Calculated properties

When an O vacancy with added H and NH2 near the interface of SiO2 on Si(001) (model 2) (0.8 Å from interface 1 on the Si side) is calculated with HISS (remark: one site in one model; shallow levels aren't counted; a lower structure may be missing), the stable defect charge at E_F − E_V = 0, with E_V that of Si is 2 e and the charge state of lowest formation energy at the Si conduction band minimum is 0.00 e.

We ran HSE06-D3(BJ)//r2SCAN+rVV10 on the etch step *NH + HBr(g) → Br (on 1 Si) + *NH-H (HBr splitting its H-Br bond; once the site has reacted with 1 HBr) on β-Si₃N₄(101̄0) surface without terminating groups (simulation cell of 1.32 nm²) (remark: other bonds change too) and found that its calculated energy gap E_g of the thin slab with its surface states at the transition state is 2.88 eV.